DFT results

* film of cubic ScN (100) on tetragonal ZnF2 (100): r2SCAN+rVV10 ideal work of separation 1.33 J/m2, d_min (film–substrate) 2.02 Å, interface dipole Δ -1.19 eV